| compound | case | theory | remark | Ru 3d5/2 core-level binding energy (CLBE, Fermi-level reference, aligned to one measured peak) [eV] | Ru 3d5/2 CLS relative to the substrate component [eV] | Ru 3d5/2 CLS in the initial-state approximation, relative to the substrate peak [eV] | Ru 3d5/2 core-level shift from the substrate line (final-state part only) [eV] |
|---|---|---|---|---|---|---|---|
| Ru(0001)-(2×2) with 0.25 ML of O in hcp sites | surface Ru atom (bonded to O and 9 Ru, and to B of the adsorbate; 1.1 Å below the adsorbate-free surface's top heavy atom) beside intact adsorbed BCl3, adsorbed at an areal density of 0.99/nm² | r2SCAN ΔSCF on r2SCAN+rVV10 geometries | its lab check passed, but had no case like this; at best metastable, as a reacted form is lower | 279.92 | -0.07 | -0.11 | 0.04 |